Computed values

According to DFT-r2SCAN, a Zn atom (bonded to 4 O; 3.10 Å from the defect) at interstitial H (charge -1; as H on metal; nearest metals Ga at 1.6 Å, In at 2.9 Å, Zn at 2.9 Å, In at 3.1 Å and Zn at 3.1 Å) in amorphous InGaZnO4 of low density (4.75 g/cm³) (remark: not checked against measurements; a learned potential made the glass; the structure isn't a minimum in HSE06; usually not the lowest form at this charge; includes a lasting rearrangement of the glass; without the cell's charged background, about 0.2 eV higher per unit of positive charge; with the core hole its sign may differ) has an initial-state Zn 1s binding-energy shift (relative to its element's mean in the defect-free film) of -0.49 eV and an initial-state Zn 1s binding-energy shift (relative to the same atom without the defect) of -0.07 eV.